formula & space group & functional & remark & result \\
\hline
Cr$_{3}$SBr$_{7}$ & P3m1 & r²SCAN+U+rVV10 & - & mean spins with what they induce (Cr) 3 μB \\
Sr$_{2}$ZnPtO$_{6}$ & C2/m & r2SCAN meta-GGA & - & mean spins with what they induce (Pt) 1.99 μB \\
Ba$_{2}$NiMnClF$_{7}$ & P2$_{1}$/m & r²SCAN+U & - & mean spins with what they induce (Ni) 2 μB; mean spins with what they induce (Mn) 5 μB \\
TiNbO$_{4}$ & C2/m & r²SCAN+U & - & mean spins with what they induce (Ti) 1 μB \\
Ti$_{2}$IrZn$_{2}$ & Cmmm & r2SCAN meta-GGA & - & mean spins with what they induce (Ti) 0.72 μB \\
CaGaF6 & Fm-3m & r2SCAN meta-GGA & - & mean spins with what they induce (F) 0.17 μB \\
C$_{18}$H$_{12}$Br$_{2}$MnN$_{6}$ & P$\bar{1}$ & r²SCAN+rVV10 & - & mean spins with what they induce (Mn) 5 μB \\
beta-MnS & F$\bar{4}$3m & r2SCAN meta-GGA & - & mean spins with what they induce (Mn) 4.76 μB \\
MgMn2F6 & P42/mnm & r²SCAN+U & - & mean spins with what they induce (Mn) 5 μB \\
Ag$_{3}$ReCl$_{7}$ & Cm & r²SCAN+rVV10 & - & mean spins with what they induce (Re) 3 μB \\
C$_{20}$H$_{16}$Cu$_{2}$N$_{4}$O$_{21}$V$_{8}$ & P$\bar{1}$ & r²SCAN+rVV10 & - & mean spins with what they induce (Cu) 1 μB \\
MnZr(AsO$_{4}$)$_{2}$ & I$\bar{4}$m2 & r²SCAN+U & - & mean spins with what they induce (Mn) 5 μB \\
TlNi(BO$_{3}$)$_{2}$ & R$\bar{3}$ & r²SCAN+U & - & mean spins with what they induce (Ni) 1 μB \\
Pr$_{2}$Fe$_{2}$Si$_{2}$C & C2/m & r2SCAN meta-GGA & With all its spins parallel, the crystal lies 77 meV per spin above this order in r2SCAN, which is far less than in the model. So its spins don't follow the model, and none of these values can be relied on & mean spins with what they induce (Fe) 1.51 μB \\
MgMnBr$_{6}$ & P$\bar{3}$1m & r²SCAN+U+rVV10 & - & mean spins with what they induce (Mn) 3 μB \\
LiCrS2 & P-3m1 & r2SCAN meta-GGA & - & mean spins with what they induce (Cr) 3 μB \\
Sr$_{3}$Fe$_{2}$GeO$_{9}$ & P$\bar{3}$m1 & r2SCAN meta-GGA & - & mean spins with what they induce (Fe) 3.98 μB \\
VHBr$_{4}$ & C2/c & r²SCAN+U+rVV10 & - & mean spins with what they induce (V) 2 μB \\
MnTeO$_{3}$ & Pnma & r²SCAN+U & - & mean spins with what they induce (Mn) 5 μB \\
Rb2TcBr6 & Fm-3m & r²SCAN+rVV10 & - & mean spins with what they induce (Tc) 3 μB \\
WCr$_{4}$Pt & F$\bar{4}$3m & r2SCAN meta-GGA & With all its spins parallel, the crystal lies 2.4 meV per spin above this order in r2SCAN, which is far less than in the model. So its spins don't follow the model, and none of these values can be relied on & mean spins with what they induce (Cr) 0.69 μB \\
CrPaGe$_{2}$O$_{8}$ & I$\bar{4}$m2 & r²SCAN+U & - & mean spins with what they induce (Cr) 3 μB \\
Sc2TiSi2 & P4/mbm & r2SCAN meta-GGA & - & mean spins with what they induce (Ti) 2.3 μB \\
t-LiMnO$_{2}$ & - & r2SCAN meta-GGA & - & mean spins with what they induce (Mn) 3.93 μB \\
PdScF6 & P-1 & r2SCAN meta-GGA & - & mean spins with what they induce (Pd) 1 μB \\
Mg2FeWO6 & P21/c & r²SCAN+U & - & mean spins with what they induce (Fe) 4 μB \\
KBiMnCl$_{6}$ & P$\bar{3}$1c & r²SCAN+U+rVV10 & - & mean spins with what they induce (Mn) 5 μB \\
Zr$_{2}$WCo$_{3}$ & R$\bar{3}$m & r2SCAN meta-GGA & - & mean spins with what they induce (Co) 1.05 μB \\
Sr$_{2}$CoScO$_{5}$ & P2$_{1}$ & r2SCAN meta-GGA & - & mean spins with what they induce (Co) 3.8 μB \\
TbCo3B2 & P6/mmm & r2SCAN meta-GGA & With all its spins parallel, the crystal lies 17 meV per spin above this order in r2SCAN, which is far less than in the model. So its spins don't follow the model, and none of these values can be relied on & mean spins with what they induce (Co) 0.42 μB \\
Mg$_{2}$Co$_{2}$Ge & P4/mbm & r2SCAN meta-GGA & With all its spins parallel, the crystal lies 50 meV per spin above this order in r2SCAN, which is far more than in the model. So its spins don't follow the model, and none of these values can be relied on & mean spins with what they induce (Co) 1.22 μB \\
BiFeO3 & P4mm & r2SCAN meta-GGA & - & mean spins with what they induce (Fe) 4.79 μB \\